First-principles data

O_N defect near the interface of Si3N4 with the polar faces of GaN, depth 1.4 Å in the GaN, Ga-polar (0001) face against Si3N4, interface 1
functional: r²SCAN
remark: one site in one model; shallow levels aren't counted
stable charge across the gap of GaN: 1 e